Computed values

formula	symmetry	system	functional	mean atomic volume [Å³/atom]
As1 Cl3	R-3	at 8 GPa	rev-vdW-DF2	20.4